Within r2SCAN, the P6₃mc phase of GaN with 1.39% of its nitrogen atoms replaced by bismuth (6.1×10²⁰ cm⁻³) (periodically repeated neutral dopants, lattice constants fixed at the undoped r2SCAN values, no SOC) (remark: not checked against measurements) is found to have a ΔE on doping of the lowest split VBM level of -0.079 eV, a spectral weight (SW) of the lowest of the levels split from the top of the valence band of 81 %, a shift of the second-lowest VBM sublevel (doped − undoped) of 0.945 eV and a weight of the second-lowest split VBM level in the spectral function of 11 %. Within LAK on r²SCAN geometries, Zn-substituted SiGe (F-43m, Si-site dopant fraction 6.25%, dopant concentration 1.5×10²¹ cm⁻³) (ordered alloy supercell, periodic charge-neutral doping, pristine r2SCAN lattice constants, SOC not included) (remark: not checked against measurements) is found to have a ΔE on doping of the lowest split VBM level of -0.765 eV, a spectral weight (SW) of the lowest of the levels split from the top of the valence band of 18 %, a shift of the second-lowest VBM sublevel (doped − undoped) of 0.442 eV and a weight of the second-lowest split VBM level in the spectral function of 80 %. Zn-doped cubic BN (F-43m) with 6.25% of the B sites substituted (5.3×10²¹ cm⁻³) (periodically repeated neutral dopants, lattice constants fixed at the undoped r2SCAN values, no SOC) was studied in HSE06 on r²SCAN geometries (remark: not checked against measurements; its carriers are neither clearly free nor bound; the valence band edge is ill-defined), where its ΔE on doping of the lowest split VBM level equals -1.023 eV, its spectral weight (SW) of the lowest of the levels split from the top of the valence band equals 29 %, its shift of the second-lowest VBM sublevel (doped − undoped) equals 0.671 eV and its weight of the second-lowest split VBM level in the spectral function equals 62 %. ZnTe (F-43m) with Sb on 3.12% of the Te sites (5.6×10²⁰ cm⁻³) (periodic array of neutral dopants, at the undoped r2SCAN+rVV10 lattice, no spin-orbit coupling) was studied in LAK on r²SCAN geometries (remark: not checked against measurements), where its ΔE on doping of the lowest split VBM level equals -0.465 eV, its spectral weight (SW) of the lowest of the levels split from the top of the valence band equals 13 %, its shift of the second-lowest VBM sublevel (doped − undoped) equals 0.159 eV and its weight of the second-lowest split VBM level in the spectral function equals 86 %.